compound, space group, theory, depth of the other spin channel's band edge below the valence band maximum [eV], opposite-spin conduction band edge above the CBM [eV]
CrZrVO6, P42nm, r2SCAN+U, 0.53, 0.44
CsCeZn2Br8, "R-3, #148", r2SCAN+U, 0.30, 0.85
C14H34B18CoOS4, P1, r2SCAN+rVV10, 0.87, 1.57
InCr5Se8, C2/m, r²SCAN, 0.31, 0.56
NiSiF6·6H2O, "R-3, #148", r2SCAN+U+rVV10, 0.28, 0.20
RbCr5Se8, C2/m, r²SCAN, 0.29, 0.73
BaAm2Si2S8, "Cc, #9", r²SCAN, 0.29, 2.85
CdInNpBr6, "P-31c, #163", r2SCAN+U, 0.26, 0.16
Rb2EuI4, "Pbam, #55", r2SCAN+rVV10, 2.69, 0.26
CaV4O4(PO4)4, "P-1, #2", r2SCAN+U, 0.73, 0.12
Fe6O7F5, P1, r2SCAN+U, 0.10, 1.35
Cs2AmBr6, "P-3m1, #164", r2SCAN+rVV10, 0.49, 2.54
LaMn2CmO6, "Pmc21, #26", r2SCAN+U, 1.08, 2.15
Rb2U3Se8, "C2/m, #12", r2SCAN+rVV10, 0.77, 0.34
Rb2UPuO6, "Fm-3m, #225", r2SCAN+U, 0.80, 0.22
CaTi2O(PO4)2, "Pnma, #62", r2SCAN+U, 3.19, 0.61
Rb2PaNp2Se6, "C2/m, #12", r2SCAN+rVV10, 1.99, 0.45
CrIrSbO6, "P42nm, #102", r2SCAN+U, 0.30, 1.35
La5Mo4O16, "P1, #1", r2SCAN+U, 0.47, 0.20
Rb2NaEuF6, I4/m, r²SCAN, 2.07, 3.72
LiInPaCl6, "P-31c, #163", r2SCAN+rVV10, 1.31, 0.34
Sr2CrNpS6, "P21/c, #14", r²SCAN, 0.53, 1.03
Na2TiV2Se6, "P-1, #2", r²SCAN, 0.16, 0.47
RbReH2Cl8, "P-1, #2", r2SCAN+rVV10, 1.03, 0.81
FeCr2Ti3(PO4)6, "P1, #1", r2SCAN+U, 0.09, 0.01
K2ZrNb6Cl18, R-3, r²SCAN, 1.11, 0.08
SrCo(SO4)2, R-3, r2SCAN+U, 0.22, 2.01
Ba5Co5O13Cl, "C2/m, #12", r2SCAN+U, 0.18, 0.29
Ga3Cm(BO3)4, "R32, #155", r²SCAN, 0.23, 0.68
BaNpTiO6, "P-31c, #163", r2SCAN+U, 0.31, 0.23
Cs5FeO4, "P21/c, #14", r2SCAN+U+rVV10, 0.05, 0.04
Li4MnCr3(PO4)4, "Pm, #6", r2SCAN+U, 0.02, 0.27